Crystal  Space group  Case  Functional  Remark  Mean radial shift ⟨Δr⟩ of the defect's first neighbours (negative if inward) [Å]  Largest displacement magnitude among host-lattice atoms [Å]
AgO<sub>2</sub>Sc  No. 194  neutral antisite Ag on the Sc sublattice (Ag<sub>Sc</sub>), 32-atom cell  PBE  -  0.101  0.101
NbO<sub>5</sub>Ta  No. 11  neutral O vacancy (V<sub>O</sub>) (site 3 of 4), 28-atom cell  PBE  -  -0.006  0.426
GeO<sub>4</sub>Si  No. 20  neutral antisite Ge on the Si sublattice (Ge<sub>Si</sub>), 24-atom cell  PBEsol  -  0.121  0.138
MgO<sub>3</sub>Zn<sub>2</sub>  No. 10  neutral Zn vacancy (V<sub>Zn</sub>) (site 3 of 3), 48-atom cell  PBE  -  0.136  0.142
Mn2NiAuSb2  R3m  neutral Au-on-Ni antisite, 24-atom cell  PBEsol  -  0.130  0.157
aluminum antimonide (AlSb)  -  neutral Al vacancy (V<sub>Al</sub>), 54-atom cell  PBEsol  -  -0.278  0.278
GeSi<sub>7</sub>  No. 146  neutral antisite Si on the Ge sublattice (Si<sub>Ge</sub>), 32-atom cell  PBE  -  -0.053  0.060
Ge<sub>2</sub>SbScTe<sub>5</sub>  No. 156  neutral Sc vacancy (V<sub>Sc</sub>), 36-atom cell  rev-vdW-DF2  -  -0.051  0.692
Li6O2ClBr  P4/mmm  neutral Li vacancy (2-fold site), 30-atom cell  PBE  -  0.119  0.125
LiNbO3-type ScFeO3  R3c  neutral Fe-on-Sc antisite, 40-atom cell  PBE  -  -0.061  0.113
ScNbC2  R-3m  neutral C vacancy, under -0.5% of biaxial strain in the (0001) plane ({111} on the underlying cubic axes), 28-atom cell  PBE  -  0.095  0.139
Li4Nb3Mn3Te2O16  Cm  neutral Mn-on-Li antisite (site 4 of 4), 28-atom cell  r²SCAN  not the ground state  0.003  0.203
Ge<sub>2</sub>O<sub>8</sub>SiSn  No. 35  neutral O vacancy (V<sub>O</sub>) (next to 1 Ge, 1 O, 1 Si and 1 Sn), 24-atom cell  PBE  -  -0.213  0.767
Au3AgIn  P3m1  neutral Ag vacancy, 30-atom cell  LDA  -  -0.053  0.232
Cd<sub>2</sub>MgO<sub>4</sub>Zn  No. 38  neutral Zn vacancy (V<sub>Zn</sub>), 32-atom cell  PBEsol  -  0.351  0.441
Co<sub>2</sub>S<sub>4</sub>Zn  No. 227  neutral Zn vacancy (V<sub>Zn</sub>), 28-atom cell  PBE  -  -0.006  0.036
SnSi5C6  Cm  neutral C vacancy (site 1 of 6), 36-atom cell  r²SCAN  -  -0.094  0.274
HfN<sub>2</sub>Ta  No. 187  neutral N vacancy (V<sub>N</sub>), 36-atom cell  r²SCAN  -  -0.004  0.075
HfNi2Si2  I4/mmm  neutral Hf vacancy, 25-atom cell  PBEsol  -  0.001  0.080
GeSiTi<sub>2</sub>  No. 47  neutral Ge vacancy (V<sub>Ge</sub>), 32-atom cell  PBE  -  -0.042  0.093
boron nitride (BN)  No. 119  neutral B vacancy (V<sub>B</sub>), under -2% of biaxial strain in the (001) plane, 32-atom cell  PBE  -  0.124  0.124
AlAs<sub>2</sub>B  No. 160  neutral As vacancy (V<sub>As</sub>) (next to 1 Al and 3 B), 28-atom cell  LDA  -  0.130  0.635
PtS<sub>2</sub>Se<sub>2</sub>Sn  No. 156  neutral antisite Sn on the S sublattice (Sn<sub>S</sub>) (next to 3 Sn), 24-atom cell  rev-vdW-DF2  -  0.054  0.117
ilmenite-type LiTaO3  R-3  neutral Li vacancy, 40-atom cell  PBEsol  -  0.087  0.152
delta-Al3Ni2  P-3m1  neutral Al vacancy (6-fold site), 30-atom cell  PBEsol  -  -0.059  0.064
monoclinic zirconia  -  neutral O vacancy (V<sub>O</sub>) (3-fold site), 24-atom cell  PBE  -  0.000  0.090
Pb6SiO8  P63mc  neutral Si-on-Pb antisite (site 1 of 2), 30-atom cell  PBEsol  -  -0.202  0.400
Ge<sub>2</sub>Si  No. 156  neutral Ge vacancy (V<sub>Ge</sub>) (next to 1 Ge and 3 Si), 24-atom cell  PBE  -  -0.647  2.569
N<sub>2</sub>VZr  No. 164  neutral Zr vacancy (Vac<sub>Zr</sub>), under -4.5% of biaxial strain in the (0001) plane (on the ordered crystal's own axes), 36-atom cell  PBEsol  -  0.045  0.127
AlAsInP  No. 160  neutral Al vacancy (V<sub>Al</sub>), under -1.5% of biaxial strain in the (0001) plane (on the ordered crystal's own axes), 28-atom cell  PBEsol  -  -0.583  2.188
Cu3Sn  P63/mmc  neutral Cu-on-Sn antisite, 24-atom cell  r²SCAN  -  -0.120  0.179
C<sub>2</sub>SiTi  No. 1  neutral C vacancy (V<sub>C</sub>) (site 7 of 8), 48-atom cell  r²SCAN  -  -0.028  0.112